Simulation summary

1. Sn at the fcc Rh Σ9 (114)[1-10] symmetric tilt GB, solute coverage of one atom per 1.23 nm²: RPBE (remark: the same calculation in r2SCAN missed its lab check) E_seg,min (from a bulk Rh substitutional site, negative if bound) -0.60 eV